Computed values

Crystal, Space group, Functional, Mean atomic volume [A^3/atom]
LiLaPt2Al2, P-3m1, r2SCAN, 18.9